When a sheet of Re2S3Se is calculated with AM05 (remark: doubtful), the work function Φ is 4.35 eV.
We ran DFT (PBEsol) on a sheet of PdBr2 (on the lattice of NiBr2) and found that its work function Φ is 5.22 eV.
We ran r2SCAN meta-GGA on a 2D sheet of zirconium tin selenide ZrSnSe4 and found that its work function Φ is 6.05 eV.
We ran DFT (PBEsol) on a 2D sheet of titanium bromide TiBr3 (uniaxial Δa/a_0 = +0.75%, with a the shortest lattice vector) and found that its work function Φ is 4.87 eV.
When a 2D sheet of tin zirconium telluride SnZrTe4 is calculated with DFT (PBE), the work function Φ is 5.25 eV.
When a 2D sheet of hafnium telluride HfTe2 is calculated with PW91, the work function Φ is 4.80 eV.
When a sheet of NbMoS3Se (+0.75% uniaxial strain along a shortest lattice vector) is calculated with rev-vdW-DF2 (remark: doubtful), the work function Φ is 6.18 eV.
When a 2D sheet of titanium tin sulfide Ti3SnS8 (at the lattice parameters of Zr3SnS8) is calculated with DFT (PBE) (remark: doubtful), the work function Φ is 6.55 eV.
When a 2D sheet of Ti2Te2P is calculated with r2SCAN meta-GGA, the work function Φ is 5.02 eV.
When a 2D sheet of VAsCl is calculated with DFT (PBE) (remark: doubtful), the work function Φ is 3.79 eV.
We ran SCAN on a 2D sheet of W4Te3S5 (-0.75% in-plane biaxial strain) (remark: doubtful) and found that its work function Φ is 5.15 eV.
We ran DFT (PBEsol) on a 2D sheet of Sn2Pt2S4Te3Se (uniaxially strained by +4.5% along a shortest lattice vector, transverse dimensions unchanged) (remark: doubtful) and found that its work function Φ is 4.84 eV.